Calculated properties

Experiment gives In0.5Ga0.5As (alloy, F-43m) a band gap of 0.75 eV. According to HSE06 hybrid DFT, chalcopyrite In0.5Ga0.5As has a calculated smallest valence-to-conduction band gap at the same k-point of 0.745 eV.